Computed values

r2SCAN, with faces that PET-OMat relaxed and DFT didn't run on Ag3Cd2 (P-3m1), face: (0 0 1) finished: energy of formation for a particle size of 5 nm, from surface slabs optimised solely by an ML potential = 0.062 eV/atom
r2SCAN, with faces that PET-OMat relaxed and DFT didn't run on YVO4 (I41/amd) finished: energy of formation for a particle size of 5 nm, from surface slabs optimised solely by an ML potential = -3.220 eV/atom